[RPBE//rev-vdW-DF2] adsorbed NH3 on Mo(110) with preadsorbed I at 6.2 atoms/nm², supercell area of 1.12 nm² (remark: the same calculation in rev-vdW-DF2 missed its lab check on clean surfaces): E_ads (negative if bound) = -0.20 eV, ΔE_ads relative to the clean surface (positive = weaker adsorption) = 0.47 eV
[r2SCAN+rVV10//rev-vdW-DF2] Co(EtCp)2 adsorbed on Si-terminated CoSi2(111) precovered with 16.1 Si per nm², 1.49 nm² cell (remark: the same calculation in rev-vdW-DF2 missed its lab check on clean surfaces): E_ads (negative if bound) = -1.75 eV
[rev-vdW-DF2] AlI3 on the Al/Rh-terminated RhAl(110) surface at an initial Rh adatom coverage of 15.8 nm⁻², supercell area of 1.01 nm² (remark: this method missed its lab check on clean surfaces; the surface itself rearranges; a bond is so stretched that an adsorbate may be little more than its pieces; an adsorbed state may be short-lived; it may split as it lands; a ligand has nearly left the adsorbed molecule): E_ads (negative if bound) = -5.03 eV
[optB88-vdW//rev-vdW-DF2] N2O adsorbed on Rh(111) precovered with 2.5 Me-amd per nm², 1.57 nm² cell, Me-amd: N,N'-dimethylacetamidinate (remark: the same calculation in rev-vdW-DF2 missed its lab check on clean surfaces): E_ads (negative if bound) = -0.99 eV
[RPBE-D3//r2SCAN+rVV10] bare m-HfO2(001) with adsorbed CHF3, non-dissociative adsorption, θ = 0.95 nm⁻² (remark: not checked against measurements; the surface is metastable, as it has a lower form; a bond of the surface opens): adsorption energy E_ads (negative = exothermic) = -0.12 eV
[RPBE//rev-vdW-DF2] Ru(CH2CHCHCH2)(PhEt) adsorbed on Ru(0001) precovered with 7.5 O per nm², 1.59 nm² cell, PhEt: ethylbenzene (remark: the same calculation in rev-vdW-DF2 missed its lab check on clean surfaces; an adsorbate's ring lies on the surface, and has nearly left its metal; an adsorbed state may be short-lived): E_ads (negative if bound) = 0.69 eV
[optB88-vdW//rev-vdW-DF2] AlH(CH3)2 on the Al/Sc-terminated Al3Sc(111) surface at an initial Sc adatom coverage of 10.3 nm⁻², supercell area of 1.16 nm² (remark: the same calculation in rev-vdW-DF2 missed its lab check on clean surfaces; the program warned about an electronic state; it may split as it lands): E_ads (negative if bound) = -2.69 eV
[optB88-vdW//rev-vdW-DF2] Al(CH2CHCH2)I2/NiAl(100) (Al-terminated) (remark: the same calculation in rev-vdW-DF2 missed its lab check): E_ads (negative if bound) = -3.83 eV, E_f (vs. Al(s), CH4(g), HI(g), H2(g)) = -2.63 eV
[rev-vdW-DF2] Ru(CO)4 adsorbed on Al/Ru-terminated RuAl(110) (remark: this method missed its lab check; a bond is so stretched that an adsorbate may be little more than its pieces; a ligand is bound by another atom than usual): E_ads (negative if bound) = -5.31 eV, E_f (vs. Ru(s), CH4(g), H2O(g), H2(g)) = 3.72 eV
[rev-vdW-DF2] AlCl3 on the Al-terminated (110) surface of Al3Ta precovered with 5.7 I/nm², supercell area of 1.4 nm² (remark: this method missed its lab check on clean surfaces): E_ads (negative if bound) = -1.11 eV
[r2SCAN+rVV10 in VASP] Ta(NtBu)(NEt2)3 adsorbed on bare GaN(10-10), non-dissociative adsorption, θ = 0.55 nm⁻² (remark: not checked against measurements; partly dissociated, with a bond stretched by over 18%): adsorption energy E_ads (negative = exothermic) = -3.73 eV
[optB88-vdW//rev-vdW-DF2] adsorbed I atom on the Al-terminated Al3Ti(110) surface precovered with 10.7 C atoms/nm², supercell area of 1.4 nm² (remark: the same calculation in rev-vdW-DF2 missed its lab check on clean surfaces; the surface itself rearranges; the layer rearranges into a lower form than its reference; the layer has a lower arrangement that the search missed; may include a further rebuilding of the surface): E_ads (negative if bound) = -3.69 eV